r²SCAN, with independent particles run on W2B [P42/mnm] finished: thin-film extinction coefficient (k) at λ = 365 nm = 2.57, real part of the film's complex refractive index at 365 nm = 2.75